Computed values

r²SCAN predicts that C2ScSn2Zr3 [No. 156] has a plasma energy of 4.2 eV, a root mean square Fermi speed of 0.58 ×10⁶ m/s, a coupling weighted logarithmic mean phonon energy of 20 meV, a coupling weighted root mean square phonon energy of 31 meV, a lambda times mean square phonon energy of 340 meV² and a phonon energy below which half of lambda lies of 21 meV.
PBEsol+SOC predicts that TaW [P21/m] has a plasma energy of 7.3 eV, a root mean square Fermi speed of 0.66 ×10⁶ m/s, a states of both spins at Fermi level of 0.76 per eV per atom, an electron phonon coupling lambda of 0.37, a transport electron phonon coupling of 0.36 and a phonon energy below which half of the transport coupling lies of 18 meV.
PBEsol+SOC predicts that PtSiSn [No. 166] has a plasma energy (a) of 7.2 eV and a plasma energy (c) of 4.7 eV.
r²SCAN gives BaPd2Si2 [No. 63] a plasma energy of 3.4 eV, a root mean square Fermi speed of 0.63 ×10⁶ m/s, a states of both spins at Fermi level of 0.26 per eV per atom, an electron phonon coupling lambda of 0.28, a transport electron phonon coupling of 0.31 and a phonon energy below which half of the transport coupling lies of 15 meV.
r²SCAN predicts that In8La2Rh [No. 123] has a plasma energy (a) of 5.1 eV and a plasma energy (c) of 3.2 eV.
GGA-PBEsol gives Ti2S [Pnnm] a plasma energy of 2.2 eV, a root mean square Fermi speed of 0.20 ×10⁶ m/s, a states of both spins at Fermi level of 0.65 per eV per atom, an electron phonon coupling lambda of 0.35, a transport electron phonon coupling of 0.35 and a phonon energy below which half of the transport coupling lies of 27 meV.
r²SCAN gives LaCuIn [P-62m] a plasma energy of 2.6 eV, a root mean square Fermi speed of 0.34 ×10⁶ m/s, a coupling weighted logarithmic mean phonon energy of 9.6 meV, a coupling weighted root mean square phonon energy of 11 meV, a lambda times mean square phonon energy of 45 meV² and a phonon energy below which half of lambda lies of 9.7 meV.
r²SCAN predicts that Al6PtSi4Tb2 [No. 166] has a plasma energy of 4.0 eV, a root mean square Fermi speed of 0.75 ×10⁶ m/s, a coupling weighted logarithmic mean phonon energy of 22 meV, a coupling weighted root mean square phonon energy of 29 meV, a lambda times mean square phonon energy of 200 meV² and a phonon energy below which half of lambda lies of 23 meV.
r²SCAN gives Rh2CuB [Cmcm] a plasma energy of 4.6 eV, a root mean square Fermi speed of 0.38 ×10⁶ m/s, a states of both spins at Fermi level of 0.67 per eV per atom, an electron phonon coupling lambda of 0.25, a transport electron phonon coupling of 0.27 and a phonon energy below which half of the transport coupling lies of 19 meV.
PBEsol+SOC predicts that Ca2Pt3Si [R-3m] has a plasma energy of 4.3 eV, a root mean square Fermi speed of 0.51 ×10⁶ m/s, a states of both spins at Fermi level of 0.47 per eV per atom, an electron phonon coupling lambda of 0.42, a transport electron phonon coupling of 0.44 and a phonon energy below which half of the transport coupling lies of 16 meV.
GGA-PBEsol gives FePt2 [No. 139] a plasma energy (carriers by spin, majority) of 5.3 eV, a states at Fermi level (carriers by spin, majority) of 0.22 per eV per atom, an electron phonon coupling lambda (carriers by spin, majority) of 0.14, a transport electron phonon coupling (carriers by spin, majority) of 0.13, a plasma energy (carriers by spin, minority) of 4.4 eV and a states at Fermi level (carriers by spin, minority) of 0.44 per eV per atom.
r²SCAN gives MgZn2-type CaCd2 a plasma energy (a) of 4.3 eV and a plasma energy (c) of 4.1 eV.
r²SCAN gives Ba4Bi3 [No. 220] a plasma energy of 1.6 eV, a root mean square Fermi speed of 0.19 ×10⁶ m/s, a states of both spins at Fermi level of 1.21 per eV per atom, an electron phonon coupling lambda of 0.43, a transport electron phonon coupling of 0.45 and a phonon energy below which half of the transport coupling lies of 6.5 meV.
GGA-PBEsol gives Co3GeMn2 [No. 164] a plasma energy (carriers by spin, majority) of 2.8 eV, a states at Fermi level (carriers by spin, majority) of 0.42 per eV per atom, an electron phonon coupling lambda (carriers by spin, majority) of 0.21 and a transport electron phonon coupling (carriers by spin, majority) of 0.21.
r²SCAN predicts that CrB-type CaSi [No. 63] has a plasma energy of 2.7 eV, a root mean square Fermi speed of 0.44 ×10⁶ m/s, a coupling weighted logarithmic mean phonon energy of 24 meV, a coupling weighted root mean square phonon energy of 27 meV, a lambda times mean square phonon energy of 180 meV² and a phonon energy below which half of lambda lies of 25 meV.
r²SCAN gives Ti4N3 [Cmmm] a plasma energy of 4.1 eV, a root mean square Fermi speed of 0.36 ×10⁶ m/s, a coupling weighted logarithmic mean phonon energy of 35 meV, a coupling weighted root mean square phonon energy of 44 meV, a lambda times mean square phonon energy of 880 meV² and a phonon energy below which half of lambda lies of 32 meV.